Computed values

According to MS-PBEl, TaNbInC (P-3m1) has a formation energy of -0.4 eV/atom.

At the PBEsol level, Zn3S2Se (P-4m2) shows a formation energy of -0.8 eV/atom.

According to r2SCAN, TaNb2V2Mo (Cmmm) has a density of 9.716 g/cc, an average nearest-neighbour interatomic distance of 2.691 Å, a cell parameter a of 3.216 Å, a unit-cell parameter b of 4.595 Å, a length of lattice vector c of 13.06 Å and a mean V-site bond distance (CN = 8) of 2.740 Å.

At the PET-OMat-S (machine-learned potential) level, Co4Ti3Al (Im-3m) shows a lowest zone-center optical phonon frequency (negative if imaginary) of 155.4 cm-1.

According to GW (G0W0@r²SCAN), InAl3P3Sb (P3m1) (at the lattice parameters of InGa3P3Sb) has a calculated band gap of 1.3 eV.

At the r²SCAN+D4 level, Cd7S4Se3 (Imm2) shows a calculated band gap of 1.3 eV.

At the rev-vdW-DF2 level, AlB2N3 (Cm) (at 2.5 GPa) shows an atomic volume of 9 Å^3/atom.

At the HSE06 level, AlGa3AsSb3 (Pmm2) shows a lowest zone-center optical phonon frequency (negative if imaginary) of 57.94 cm-1.

At the HSE06 level, Y3AgZn2 (P4/mmm) shows a bulk modulus B0 of 63 GPa.

At the WC level, RbCl2 (I4/mmm) shows a formation energy of -1.4 eV/atom.

At the PBEsol level, Hg2BeSeTe2 (Imm2) (at p = 3 GPa) shows an atomic volume of 27 Å^3/atom.

At the HSE06 level, MgRh2NiC (P4/mmm) shows a lowest zone-center optical phonon frequency (negative if imaginary) of 127.1 cm-1.

At the HSE06 level, Cs2Na2Mg4Sb3As (I4mm) shows a calculated band gap of 1.2 eV.

At the AM05 level, MnZn2CoSe4 (P-42m) (+0.75% uniaxial strain along [001]) shows a calculated band gap of 0.0 eV.

At the r²SCAN+SOC level, LuSc3B8 (P6/mmm) shows an atomic volume of 10 Å^3/atom.

At the r2SCAN level, Sr2AgAuCo2Si4 (C222) shows an atomic volume of 18 Å^3/atom.

According to r2SCAN, PtPdCd (C2/m) (on the lattice of PtPdIn) has an average nearest-neighbour interatomic distance of 2.803 Å and a mean Cd-site bond distance (CN = 12) of 2.877 Å.

At the PBEsol level, HfTaB4 (P6/mmm) shows an atomic volume of 9 Å^3/atom.

At the SevenNet-l3i5 (machine-learned potential) level, Ag3Si2 (R-3m) (at the lattice parameters of Cu3Si2) (remark: without LO-TO splitting) shows a maximum zone-center phonon frequency (no LO-TO splitting) of 411 cm-1.

At the HSE06 level, ZrPd2Au (I4/mmm) (at p = 10 GPa) (remark: without LO-TO splitting) shows a maximum zone-center phonon frequency (no LO-TO splitting) of 197 cm-1.

According to r²SCAN+rVV10, NbWS2Te2 (P-6m2) (at the lattice parameters of TiWS2Te2) has a lowest zone-center optical phonon frequency (negative if imaginary) of 27.41 cm-1.

At the r2SCAN level, Pd3O4 (Cmmm) (remark: doubtful: two programs disagree under PBEsol) shows a formation energy of -0.3 eV/atom.

According to B3LYP, ZnB2GeO6 (R-3) has a lowest zone-center optical phonon frequency (negative if imaginary) of 162.2 cm-1.

According to PET-OMat-S (machine-learned potential), PbMgC2O6 (R-3) (remark: without LO-TO splitting) has a maximum zone-center phonon frequency (no LO-TO splitting) of 1391 cm-1.